Calculated properties

[r²SCAN on HSE06 geometries] wurtzite GaN in P63mc, F on N's site next to Fe on Ga's site, charge +2, spin 5/2, about Cs symmetry, nucleus: Fe with 3 N at 1.91 to 1.92 Å and 1 F at 2.10 Å, part of the defect and with the most spin (remark: transition-metal guests' couplings missed their lab check; the orbital term is left out, and may be large): isotropic hyperfine constant a of iron-57 = -2.78 MHz, axial component T of the ⁵⁷Fe hyperfine tensor (A∥ = a_iso + 2T) = -0.27 MHz
[HSE06] monoclinic gallium sesquioxide, iron–sulfur complex (Fe_Ga–S_O), charge 0, spin 5/2, on the O site with 3 Ga at a mean 1.91 Å and the Ga site with 6 O at a mean 2.00 Å, about C1 symmetry, nucleus: Fe with 5 O at 1.94 to 2.15 Å and 1 S at 2.31 Å, part of the defect and with the most spin (remark: transition-metal guests' couplings missed their lab check; the orbital term is left out, and may be large): isotropic hyperfine constant a of iron-57 = -20.0 MHz, axial component T of the ⁵⁷Fe hyperfine tensor (A∥ = a_iso + 2T) = -0.38 MHz